Computed values

Formula & Symmetry & System & Functional & Lattice parameter a [Å] & c-axis lattice parameter [Å] & Average distance from the dopant site to its nearest neighbor [Å] & Atomic volume change ΔΩ/Ω$_0$ [%] \\
\hline
Bi$_2$HgRb$_2$Cs$_2$ & R$\bar{3}$m & Te replacing Bi ($\mathrm{Te_{Bi}}$), site fraction 1/8 & r2SCAN meta-GGA & 6.396 & 32.92 & 2.966 & 0.450 \\